Calculations on BeSc2Se4 (space group Pnma) (temperature: 300) with DFT-r2SCAN yield a lattice thermal conductivity along the most conductive direction at 300 K (BTE, r2SCAN) of 5.91 W/mK, a κL (avg., isotopically pure, 300 K, r2SCAN-BTE) of 5.21 W/mK, a 4-phonon to total scattering rate ratio for heat-carrying modes (phonon BTE, r2SCAN, 300 K) of 5.5 %, a mean free path above which phonons carry half of the heat at 300 K (Boltzmann transport, r²SCAN) of 65.5 nm, a lattice thermal conductivity along the a axis at 300 K from the Boltzmann transport equation with r2SCAN of 4.19 W/mK and a phonon thermal conductivity along b at 300 K from r²SCAN Boltzmann transport calculations of 5.14 W/mK.